DFT results

According to ωB97M-V/SMD//B3LYP-D4, Ge(OH)3-SiH3 Ge-Si bond oxidation by peracetic acid (PAA) with HF in water, cluster model of SiGe (3 further explicit waters, etchant at 1 mol/L, its parts already together, multistep oxidation) (remark: this method missed its lab check; the change with temperature is unreliable; ωB97M-V's barriers for Ge and SiGe are far above those from measured etch rates) has an activation free energy at 80 °C (largest rise from the reactants or any earlier minimum, on or off the pathway) of 76.0 kJ/mol and a log10 of the reaction rate per bond in 1/s from the Eyring equation at 80 °C with the preassociated etchant complex at 1 M of 1.6.
At the ωB97M-V/SMD//B3LYP-D4 level, the aqueous cleavage of the Ge-Ge bond of Ge(OH)-Ge at a corner of a ten-atom cage cut from germanium and capped with H, as on a (111) face (a cluster model of germanium) by F⁻ (3 further explicit waters, etchant at 1 mol/L, direct path with no adduct) (remark: this method missed its lab check; the change with temperature is unreliable; ωB97M-V's barriers for Ge and SiGe are far above those from measured etch rates) shows a ΔG‡(80 °C, largest rise from reactants or any earlier minimum) of 153.2 kJ/mol and a log₁₀(k_TST/s⁻¹) per bond (80 °C, [etchant] = 1 M) of -9.8.
According to ωB97M-V/SMD//B3LYP-D4, the aqueous cleavage of the Si-O bond of Si(CH3)2-O in the ring Si(CH3)2O(SiH2O) (a cluster model of a low-k organosilicate) by water (helped by H3PO4) (3 further explicit waters, etchant at 1 mol/L, associative path) (remark: this method missed its lab check; the change with temperature is unreliable) has a ΔG‡(80 °C, largest rise from reactants or any earlier minimum) of 57.9 kJ/mol, a log₁₀(k_TST/s⁻¹) per bond (80 °C, [etchant] = 1 M) of 4.3, a ΔG‡(160 °C, largest rise from reactants or any earlier minimum) of 74.1 kJ/mol and a log₁₀(k_TST/s⁻¹) per bond (160 °C, [etchant] = 1 M) of 4.0.
At the ωB97M-V/SMD//B3LYP-D4 level, aqueous-phase Si–Br cleavage through HF attack on a Si(SiH3)3–Br cluster representing silicon after halogen etching (3 further explicit waters, etchant at 1 mol/L, associative path) (remark: this method missed its lab check; the change with temperature is unreliable) shows a ΔG‡(80 °C, largest rise from reactants or any earlier minimum) of 39.0 kJ/mol and a log₁₀(k_TST/s⁻¹) per bond (80 °C, [etchant] = 1 M) of 7.1.
According to ωB97M-V/SMD//B3LYP-D4, the aqueous cleavage of the Si-N bond of Si(SiH3)2(NH2)-NHSiH3 (a cluster model of silicon-rich nitride) by water (3 further explicit waters, in pure water, associative path) (remark: this method missed its lab check; the change with temperature is unreliable; ωB97M-V's Si-N barriers are far below those from measured etch rates) has a ΔG‡(80 °C, largest rise from reactants or any earlier minimum) of 87.5 kJ/mol, a per-bond log10 TST rate (rate in s⁻¹) in water alone at T = 80 °C of -0.1, a ΔG‡(160 °C, largest rise from reactants or any earlier minimum) of 101.9 kJ/mol and a per-bond log10 TST rate (rate in s⁻¹) in water alone at T = 160 °C of 0.7.
At the ωB97M-V/SMD//B3LYP-D4 level, OH⁻ attack on a Ge(OGeH3)(OH)2-OGeH3 cluster representing GeO2 with Ge–O bond rupture in aqueous medium (3 further explicit waters, etchant at 1 mol/L, associative path) (remark: this method missed its lab check; the change with temperature is unreliable) shows a ΔG‡(80 °C, largest rise from reactants or any earlier minimum) of 41.8 kJ/mol and a log₁₀(k_TST/s⁻¹) per bond (80 °C, [etchant] = 1 M) of 6.7.
At the ωB97M-V/SMD//B3LYP-D4 level, the aqueous cleavage of the Ge-O bond of Ge(SiH3)3-OH (a cluster model of SiGe) by HF (3 further explicit waters, etchant at 1 mol/L, direct path with no adduct) (remark: this method missed its lab check; the change with temperature is unreliable) shows a ΔG‡(80 °C, largest rise from reactants or any earlier minimum) of 80.9 kJ/mol and a log₁₀(k_TST/s⁻¹) per bond (80 °C, [etchant] = 1 M) of 0.9.
At the ωB97M-V/SMD//B3LYP-D4 level, H2O2-mediated Nb–O bond scission in the Nb2O5 model cluster NbO(OH)2-ONbO(OH)2 in water without cleavage of the etchant's O–O bond (3 further explicit waters, etchant at 1 mol/L, a path on which the metal first binds the new group) (remark: this method missed its lab check; the change with temperature is unreliable; another path, with a much lower barrier, may be taken instead; rough, as its top isn't a saddle; the metal has fewer neighbors than in many solids, so may react far more easily than its film; the metal may hold too few waters; ωB97M-V's barriers on metals are below measured ones; forms with a further bridge, which can be much lower, were left out) shows a ΔG‡(80 °C, largest rise from reactants or any earlier minimum) of 36.5 kJ/mol and a log₁₀(k_TST/s⁻¹) per bond (80 °C, [etchant] = 1 M) of 7.5.